DFT results

Ag3AuHg2O8 (space group P-1, No. 2) (-2% uniaxial strain parallel to [100]) was studied in SevenNet-0 (machine-learned potential), where its strain energy Es equals 1.554 meV/atom and its σ (uniaxial, tension positive) equals -1.772 GPa.
WRuCu (space group I4mm, No. 107) ((110) in-plane biaxial strain of +1%) was studied in MACE-MPA-0 (machine-learned potential), where its strain energy Es equals 4.169 meV/atom and its mean in-plane stress (negative in compression) equals 4.725 GPa.
1T-hafnium disulphide (-2% uniaxial strain parallel to [0001]) was studied in CHGNet 0.3.0+D3(BJ) (machine-learned potential), where its strain energy Es equals 0.805 meV/atom and its σ (uniaxial, tension positive) equals -0.666 GPa.
ζ′-Au5Sn (-4.5% (11-20) biaxial strain, out-of-plane dimension fixed) was studied in r2SCAN (remark: doubtful), where its strain energy Es equals 77.77 meV/atom.
ordered GaAs0.375Sb0.625 (space group P3m1, No. 156) (shear strain of +0.75% between the [11-20] and [1-100] directions) was studied in SevenNet-0 (machine-learned potential), where its strain energy Es equals 0.086 meV/atom and its σ_shear equals 0.133 GPa.
Within rVV10, C14H18Ag2Cl4N2 (space group C2/m, No. 12) ((001) in-plane biaxial strain of -3%) is found to have a strain energy Es of 2.093 meV/atom and a mean in-plane stress (negative in compression) of -1.041 GPa.
Within r2SCAN+D3(BJ), C4H5N3O5 (space group P-1, No. 2) ((001) in-plane biaxial strain of +0.75%) is found to have a strain energy Es of 0.124 meV/atom and a mean in-plane stress (negative in compression) of 0.294 GPa.
Within MACE-MPA-0 (machine-learned potential), In2Al2NAs3 (space group Pmm2, No. 25) (+1% uniaxial strain parallel to [001]) is found to have a strain energy Es of 0.343 meV/atom and a σ (uniaxial, tension positive) of 0.483 GPa.